First-principles data

Pd3TeSe5 [P3m1], on the lattice of Pt3TeSe5 / optB86b-vdW / density of states within about 0.2 eV of the Fermi level 0.437 states/eV per atom
Ir-Pt-Cu compound IrPtCu6 [P-6m2] / PET-OMat-S (machine-learned potential) / bulk modulus 175 GPa
HfZr2O6 (hafnium zirconium oxide) [P-3m1], under an applied pressure of 2 GPa / DFT-PBEsol / calculated smallest direct gap 3.616 eV
InGaO3 (indium gallium oxide) [R3c], biaxial ε_∥ = -3%, (0001) plane / HSE06@PBE / calculated smallest direct gap 3.565 eV [experimental value: unstrained InGaO3 (β-Ga2O3 type, C2/m): band gap 3.3 eV (approximate)]
MgSn3O4 (magnesium tin oxide) [P4mm] / MACE-MPA-0+D3(BJ) (machine-learned potential) / bulk modulus 48 GPa
Al5InP2As4 [Pmm2], biaxial ε_∥ = -2.4%, (010) plane / HSE06@PBE / calculated band gap 1.64 eV
GeBi2Sb2Te7 [P-3m1] / DFT (LDA) (remark: doubtful: it includes the strain energy of another functional's geometry) / formation energy -0.13 eV per atom
ordered Ta0.5Nb0.5C [P-6], same cell size and shape as TaNbN2 / DFT-PBEsol / mean distance to the nearest neighbour 2.113 Å / mean distance from the C site to its 5 nearest neighbours 2.132 Å
ordered Hf1.5Ti1.5Al3C5 [P-3m1] / WC / density of states within about 0.4 eV of the Fermi level 0.119 states/eV per atom
ordered Sn0.1Ge0.9 [Imm2], uniaxial strain ∥ [001]: -0.8% / DFT-PBEsol / volume 23.8 Å³ per atom
Y3GaO6 (yttrium gallium oxide) [Cmc2_1], uniaxial strain ∥ [001]: -0.5% / DFT-PBEsol / energy relative to the unstrained cell 0.293 meV/atom / uniaxial stress, positive in tension -1.294 GPa
InBa2NbO6 (indium barium niobium oxide) [P4/mmm] / DFT-r2SCAN / mean electron effective mass 0.46 electron masses
ordered MnSe0.5Te0.5 [C222] / MACE-MPA-0+D3(BJ) (machine-learned potential) (remark: doubtful) / volume 28.1 Å³ per atom
Rh-Al compound RhAl3 [Pm-3m] / SCAN / lowest optical phonon at the zone centre (negative if imaginary) 127.4 cm⁻¹
NbAlN2 [P-3m1], -1.2% biaxial strain in the (0001) plane / DFT (LDA) / density of states within about 0.2 eV of the Fermi level 0.236 states/eV per atom / energy relative to the unstrained cell 5.971 meV/atom / mean in-plane stress, positive in tension -8.584 GPa
HfSnZr2O6Se2 [Fmm2] / DFT-r2SCAN / hole mass (harmonic mean over directions) 0.761 m_e
ordered Ga0.5Al0.5N [Pm], biaxial ε_∥ = -0.75%, (100) plane / PET-OMat-S+D3(BJ) (machine-learned potential) / energy relative to the unstrained cell 1.883 meV/atom / mean in-plane stress, positive in tension -4.530 GPa
Nb6CN5 [P2/m] / PET-OMat-S (machine-learned potential) / lowest optical phonon at the zone centre (negative if imaginary) -208.8 cm⁻¹
MgMnSiO4 [Pnma] / DFT-r2SCAN / largest spin moment on one atom 4.570 μB
TiSiO4 [P2] / rigid-ion Morse (force field) / volume 16.3 Å³ per atom
ordered KO3I0.5Br0.5 [Cm] / DFT-PBE (remark: doubtful: it includes the strain energy of another functional's geometry) / formation energy -0.67 eV per atom
ordered Ba0.5Sr0.5TiO3 [Amm2] / SevenNet-0+D3(BJ) (machine-learned potential) / volume 12.6 Å³ per atom
CuBiSCl2 [Cmcm], +1% uniaxial strain along [100] / DFT (LDA) / mean electron effective mass 0.37 electron masses
CeFeRuP2 (cerium iron ruthenium phosphide) [I-4m2] / DFT (LDA) / volume 14.6 Å³ per atom